Computed values

Formula & Space group & System & Method & Result \\
\hline
ZrMnIrSn & F-43m & on the lattice of TiMnIrSn & MACE-MPA-0 (machine-learned potential) & longitudinal speed of sound in a polycrystal 5.167 km/s; transverse speed of sound in a polycrystal 2.061 km/s; elastic Debye temperature 278.2 K \\
Ir$_{3}$Co & Imm2 & spiral order, spins rotating in 120° steps & DFT (LDA) & net magnetic moment 0.0 μB/atom \\